| Crystal | Space group | System | Method | Largest lasting moment of a d shell in the paramagnet [μB] | Largest instantaneous moment of a d shell [μB] |
|---|---|---|---|---|---|
| RuCu3O6 | R-3, No. 148 | - | PBEsol+DMFT | 1.621 | 2.249 |
| HfTiMo2N4 | C2/m, No. 12 | - | PBEsol+DMFT | 0.125 | 1.664 |
| gamma2-Mn5Al8 | - | Ir-for-Al substitution (next to 9 Al and 3 Mn), 1/16 substitution | PBEsol+DMFT | 2.900 | 3.215 |
| RbCrSnSe4 | Pm, No. 6 | - | PBEsol+DMFT | 3.243 | 3.451 |